{"formula": "β-SiC", "case": "Co-on-Si substitution (Co_{Si}), 3C polytype, charge -1, spin 2, about D2d symmetry, nucleus: Si with 4 C at 1.85 to 1.89 Å, 3.08 Å from the atom with the most spin, mean of 8 alike", "xc": "HSE06", "remark": "the isotropic part lacks core polarization", "²⁹Si A-tensor principal component of least magnitude [MHz]": -0.44, "median-magnitude eigenvalue of A(²⁹Si) [MHz]": -0.72, "largest-magnitude principal value of the ²⁹Si hyperfine tensor [MHz]": -1.88}
{"formula": "diamond cubic Si", "sg": "Fd-3m", "case": "Ga on Si's site next to interstitial Co, charge 0, spin 1, about C3v symmetry, nucleus: Si with 4 Si at 2.36 to 2.39 Å and 1 Co at 2.75 Å, 2.75 Å from the atom with the most spin, mean of 3 alike", "xc": "HSE06", "remark": "the isotropic part lacks core polarization", "²⁹Si A-tensor principal component of least magnitude [MHz]": -7.97, "median-magnitude eigenvalue of A(²⁹Si) [MHz]": -9.13, "largest-magnitude principal value of the ²⁹Si hyperfine tensor [MHz]": -10.4}